Computed values

Within optB88-vdW//r2SCAN+rVV10, H2 adsorbed on OH-terminated a-HfO2 (6.7 groups/nm²) following O–H* + Mo[N(CH3)2]4(g) → O–Mo[N(CH3)2]3* + HN(CH3)2(g) (surface cell area 1.19 nm²) (remark: not checked against measurements; one patch of a glass that a learned potential made; the precursor's own reaction is doubtful) is found to have a non-dissociative adsorption energy (negative if bound) of -0.12 eV.